compound  system  method  Rh-centred 4d character of the orbital holding the additional electron in the structurally rearranged anion [%]  Rh-centred 5s character of the orbital holding the additional electron in the structurally rearranged anion [%]  O-centred 2p character of the orbital holding the additional electron in the structurally rearranged anion [%]  r.m.s. radius of the captured electron's orbital in the anion after structural rearrangement [Å]
gaseous Rh(NH2)(OAc)2  name: bis(acetato)(amido)rhodium  ωB97M-V//ωB97X-D3(BJ)  80  10  5  1.3